When BaSr2RuO6 (P2_1) is calculated with r2SCAN, the volume is 15.1 Å³/atom. We ran r2SCAN on NbRuGe (Pnma) and found that its energy of formation is -0.46 eV/atom. We ran r2SCAN+rVV10 on TlFeSbI6 (P-1) (remark: the magnetic order is undecided) and found that its net moment is 0.44 μB/atom. When K2CrO3 (Cmc2_1) is calculated with r2SCAN (remark: the magnetic order is undecided), the net moment is 0.33 μB/atom.